Computed values

Er2ZnGe3 in Pnma; r²SCAN; calculated density 8.43 g/cm³; ΔE vs. competing phases 2 meV per atom; DOS at the Fermi level 0.17 per eV per atom
Ca2BeSi2O7 in P-42_1m; r²SCAN; electronic contribution to the dielectric constant from r2SCAN 2.85
Y2ScN3 in P-3m1; B3LYP; net magnetization 0.00 μB per atom
Zn3BeTe4 in P-43m; r2SCAN+rVV10; calculated density 5.58 g/cm³; ΔE vs. competing phases 12 meV per atom; atomisation energy per atom 2.87 eV/atom
AgCuCdSiTe4 in I-4; an optimally tuned hybrid (PBE-based); tuned short-range Hartree–Fock exchange fraction 31.3 %; position variance ⟨r²⟩ − ⟨r⟩² of the tuning Wannier function 3.26 Å²
Cu2Ga2SeS3 in C2; r²SCAN; average volume per atom 19.3 Å^3/atom
MnNiAs in Pnma, (112) slab; r²SCAN; surface energy 1.01 J/m²
Sc3GeAs2 in Immm; r²SCAN; transport spin polarisation Pt (negative for minority spin) 0.00 %; minimum plasma frequency over all directions 3.22 eV; highest Drude plasma frequency along any direction 4.30 eV; resistivity–mean free path product 21.4 10⁻¹⁶ Ω m²; product of bulk resistivity and mean free path along the most favourable axis 16.8 10⁻¹⁶ Ω m²; ρλ along the worst axis 29.0 10⁻¹⁶ Ω m²
1T-platinum disulphide; a thermal average over PBEsol's bands (fitted to HSE06's, with spin-orbit coupling); electron conductivity mass m*c from the HSE06 band structure 0.404 mₑ
La4AuTe3 in Pm-3m; r²SCAN; E_f -1.55 eV/atom
Sc5SbTe5 in Cm, spin-orbit: if heavy; Eliashberg theory (on r2SCAN's linear response, with PBEsol's spin-orbit correction); isotropic Migdal–Eliashberg critical temperature 0.0 K; Tc (anisotropic Eliashberg, r2SCAN, any SOC correction included) 0.0 K; λep 0.27; logarithmic average phonon frequency ω_log in r2SCAN, including any spin-orbit correction 15.4 meV; Sommerfeld coefficient γ (r2SCAN, SOC-corrected where applicable) 15.74 mJ/(mol K²); λ⟨ω²⟩ (r2SCAN, with any SOC correction) 91 meV²
Zr5Ge4 in P4_12_12; r²SCAN; E_f -0.92 eV/atom
Cu2InAlSe2S2 in P1; DD-RSH-CAM with spin-orbit coupling; calculated difference between the lowest direct and fundamental band gaps (E_dir − Eg) in DD-RSH-CAM 0.00 eV
V3Fe in Pm-3n; r²SCAN; shear elastic modulus 89 GPa; elastic modulus 229 GPa
Ti3Sn7O20 in Cmmm, carriers: electrons; HSE06; smallest principal electron effective mass (HSE06) 1.35 mₑ; HSE06 electron effective mass along the heaviest direction 2.22 mₑ; assured conduction-band density of states effective mass at the HSE06 level 1.52 mₑ; electron Fermi-surface complexity factor calculated with the HSE06 hybrid functional 0.9; assured Fermi surface complexity factor for electrons from HSE06 0.8; minimum vertical separation between the two lowest conduction bands near the CBM (HSE06) 0.23 eV
HfSb in P2_13; r²SCAN; net magnetization 0.00 μB per atom